Calculated properties

With r²SCAN+rVV10//rev-vdW-DF2, we obtain for the reaction Al(N(CH3)2)2* + TiI4* → Al(N(CH3)2)2I* + TiI3* on Al-terminated γ-TiAl(110) (remark: this method puts whole depositions too far uphill; the energy of spin polarization is rev-vdW-DF2's; an adsorbed state has a lower form, perhaps behind a barrier; the slab's lower magnetic state isn't used) a reaction energy (each species adsorbed separately) of -1.81 eV. Calculations on the reaction CH* + O* → OH* + C* on Cu(111) with r²SCAN+rVV10//rev-vdW-DF2 (remark: not checked against measurements) yield a reaction energy (each species adsorbed separately) of 0.63 eV. Calculations on the reaction SiOCH(CH3)2* → CH3CH(CH3)O* + Si* on Si-terminated C49-TiSi2(021) (axes a < c < b) with RPBE//rev-vdW-DF2 (remark: not checked against measurements) yield a reaction energy (each species adsorbed separately) of 0.14 eV. Calculations on the Langmuir–Hinshelwood step Al(CH3CH(CH2)CH3)2* + TaI5* → Al(CH3CH(CH2)CH3)2I* + TaI4* on the Al-terminated Al3Ta(110) slab with rev-vdW-DF2 (remark: this method puts whole depositions too far uphill) yield a reaction energy (each species adsorbed separately) of -1.42 eV. With rev-vdW-DF2, we obtain for cyclo[C(CH2CH3)(O)CHCHCHCHCH](ads) + O(ads) → cyclo[C(CH2CH3)(O)CHCCHCHCH](ads) + OH(ads) on Ru(0001) (remark: not checked against measurements) a reaction energy (each species adsorbed separately) of 1.03 eV. With HSE06-D3(BJ)//r²SCAN+rVV10 with a ωB97M-V cluster correction, we obtain for the etch step (*O)SiF3 + HF(g) + H2O(g) → *OH + H2O(g) + SiF4(g) (HF breaking the last Si-O back bond, with H2O as the proton's relay; once the site has reacted with 2 HF) on amorphous SiO2 surface bearing 1.4 free OH groups per square nanometer (Si site with initial Si-F bond lengths of 1.56, 1.57 and 1.58 Å and Si-O of 1.59 Å, cleavage of the 1.59 Å bond, 1.45 nm² surface cell) (remark: not checked against measurements; one patch of a glass that a learned potential made; one site of one small amorphous model; the surface is metastable, as it has a lower form) a reaction energy (from the separated reactants to the separated products) of 0.00 eV, a reaction energy (from the separated reactants to the adsorbed products, before desorption) of -1.00 eV and a desorption energy of both gaseous products of 1.01 eV. Calculations on the reaction MoOCl4 → MoOCl3* + Cl* at a full inhibitor layer of (dimethylamino)trimethylsilane (bound by SiMe3(NMe2) → SiC5H14N* + ½ H2; 2.0 per nm²) on bare W(110) (1.48 nm² cell) with rev-vdW-DF2//r²SCAN+rVV10 (remark: not checked against measurements; other bonds change too; the inhibitors move aside, over an unknown barrier) yield a reaction energy (from the separated reactants to the adsorbed products) of -4.17 eV. Calculations on the etch step (*N)2SiF2 + HF(g) → (*N)SiF3 + *NH (HF breaking the Si-N back bond; once the site has reacted with 1 HF) on a-Si3N4 slab carrying 4.3 F and 4.3 NH per nm² of surface (fourfold-coordinated Si, initially 1.58/1.58 Å from its F neighbors and 1.72/1.74 Å from its N neighbors, 1.72 Å bond dissociates, 1.16 nm² simulation cell) with r²SCAN+rVV10 (remark: not checked against measurements; its edge-sharing tetrahedra may be unusually reactive; one patch of a glass that a learned potential made; one site of one small amorphous model; the surface is metastable, as it has a lower form) yield a reaction energy (from the separated reactants to the product) of -1.09 eV. Calculations on the ligand transfer O* + MoF6 → O-MoF5* + F*, which hands F to a top Al atom (originally bonded to 3 O) on Al2O3(0001) (α phase, bare surface) (1.37 nm^2 surface supercell) with rev-vdW-DF2//r²SCAN+rVV10 (remark: not checked against measurements; other bonds change too) yield a reaction energy (from the separated reactants to the product) of -4.00 eV. With RPBE//rev-vdW-DF2, we obtain for the reaction SiH3SiHSiH3* → SiH3SiH* + SiH3* on Si-terminated NbSi2(10-12) (remark: not checked against measurements) a reaction energy (each species adsorbed separately) of -0.36 eV. Calculations on the reaction HI* → H* + I* on Ni/Si-terminated NiSi(010) (axes b < a < c) with rev-vdW-DF2 (remark: not checked against measurements) yield a reaction energy (each species adsorbed separately) of -1.60 eV. Calculations on the reaction Co(CH3N(CH3)CH2CHN(CH3)CH3)Cl2* → CoCl2* + CH3N(CH3)CH2CHN(CH3)CH3* on Al/Co-terminated CoAl(110) with rev-vdW-DF2 (remark: this method puts whole depositions too far uphill) yield a reaction energy (each species adsorbed separately) of -0.25 eV. With RPBE//rev-vdW-DF2, we obtain for HN(CH3)2(ads) → N(CH3)2(ads) + H(ads) on the Rh(111) surface (remark: not checked against measurements) a reaction energy (each species adsorbed separately) of 0.37 eV. With optB88-vdW//rev-vdW-DF2, we obtain for the reaction CH3OH* + O* → CH3O* + OH* on Mo(321) (remark: not checked against measurements) a reaction energy (each species adsorbed separately) of -1.00 eV. With rev-vdW-DF2, we obtain for the reaction HCl* → Cl* + H* on Si-terminated tetragonal MoSi2(112) precovered with 4.8 Cl per nm² (cell cross-section 1.24 nm^2) (remark: not checked against measurements; the surface itself rearranges; the layer rearranges into a higher form than its reference, and a lower one may exist) a reaction energy (each species adsorbed separately) of -0.89 eV. Calculations on the reaction Al(CH3CH(CH2)CH3)2(Cp)* → Al(CH3CH(CH2)CH3)(Cp)* + CH3CH(CH2)CH3* on Al/Ir-terminated IrAl(110) with r²SCAN+rVV10//rev-vdW-DF2 (remark: this method puts whole depositions too far uphill) yield a reaction energy (each species adsorbed separately) of -0.38 eV.